Computed values

crystal & space group & case & theory & remark & result & experiment \\
\hline
CdZnW2O8 & P2 & neutral W vacancy (6-fold site), 24-atom cell, from the pure elements & LAK & doubtful: it includes the strain energy of another functional's geometry & formation enthalpy 17.67 eV & - \\
ZnCdS2 & Cm & - & r²SCAN & - & atomic volume 22.3 A^3/atom & - \\
C3 Ge1 Sn4 & R3m & neutral point defect $\mathrm{Sn_{Ge}}$, 32-site supercell, all Δμ = 0 relative to the elemental phases & PW91 & doubtful: it includes the strain energy of another functional's geometry & formation enthalpy 1.16 eV & - \\
cubic GaN(110) & - & film thickness 9.5 Å & PBE0@PBE & - & IP 6.99 eV & GaN (P63mc): ionisation energy = 7.5 eV (p-type; sum of electron affinity and band gap) \\